| formula | symmetry | case | functional | remark | calculated E_gap [eV] | experiment |
|---|---|---|---|---|---|---|
| PtS2Cl2 | C2/m, #12 | 2D sheet, 1 layer thick | evGW0@r²SCAN | - | 2.34 | - |
| (100) BaPt4Si4 surface | I4/m, #87 | 16.9 Å thick | DFT-HSE06 | - | 0.00 | - |
| LiSO3F | C2/m, #12 | 2D sheet, layer count 2 | rVV10 | - | 5.77 | - |
| Ni2PTe2 | P63/mmc, #194 | - | HSE06+D3(BJ) | - | 0.00 | - |
| AgIn8 | I4/mmm | (101) surface, 8.2 Å film | DFT-PBEsol | - | 0.00 | - |
| (001) Zn2SiF8 surface | C2/m, #12 | 8.5 Å thick | mBEEF | - | 5.54 | - |
| (11-20) InSnBr3 surface | R3c, #161 | 11.9 Å thick | DFT-PBEsol | doubtful: the cells may differ in a second way, such as a distortion that only some of them made, so their differences needn't come from the stated change | 2.19 | - |
| MnTe2S6 | C2/m | sheet, 1 layer | HSEsol | - | 0.20 | - |
| (101) MgHf2Ir3 surface | P4/mmm, #123 | 6.0 Å thick | HSEsol | - | 0.00 | - |
| (110) Ti3WRu2 surface | P4/mmm, #123 | 8.7 Å thick | DFT-HSE06 | - | 0.00 | - |
| RbMgCrF6 | P312, #149 | - | PBEsol+U | - | 4.00 | - |
| Pd4Pt4In | I4/mmm, #139 | - | vdW-DF-C09 | - | 0.00 | - |
| (010) In2AlSb3 surface | Cm, #8 | 11.5 Å thick | DFT-PBEsol | - | 0.00 | - |
| Ni5As2 | Ibam | - | DFT (LDA) | - | 0.00 | - |
| BaMgH4 | Cmcm, #63 | - | r²SCAN+SOC | - | 2.82 | - |
| Ca3PClIBr | Pmmm, #47 | - | r²SCAN-L | - | 1.66 | - |
| BeZn2Te3 | - | thin (100)-oriented layer, ≈8-Å-thick layer, film plane {110} in the underlying cubic frame, outermost Te exchanged for O | HISS | - | 2.33 | - |
| SnTe | Fmmm | - | DFT-HSE06 | - | 0.00 | SnTe (Fm-3m): band gap 0.3 eV (0 K) |
| (101) Ti2Co2Pd surface | P4/mbm, #127 | 7.9 Å thick | DFT-HSE06 | - | 0.00 | - |
| (010) RbTlCdSe2 surface | C2/m, #12 | 6.6 Å thick | DFT-HSE06 | - | 2.27 | - |
| AgIn2AsTe2 | I-4m2, #119 | - | M06-2X | - | 2.96 | - |
| (10-10) Sc2TiZn6 surface | P6/mmm, #191 | 12.8 Å thick | DFT-PBEsol | - | 0.00 | - |
| MgBe3Cd2Se6 | P1, #1 | - | DFT-HSE06 | - | 3.04 | - |
| (001) RbTiSe2 surface | C2/c, #15 | 5.5 Å thick | HSE03 | - | 1.52 | - |